[SevenNet-0 (machine-learned potential)] (010)-oriented monoclinic ordered Hf0.5Zr0.5O2 surface (P2_1/m), film thickness 7.2 Å: surface energy per unit area = 0.94 J m-2